| compound | space group | theory | cell volume per atom [A^3/atom] |
|---|---|---|---|
| Fe22O40Zn7 | P1, triclinic | r2SCAN+U | 10.8 |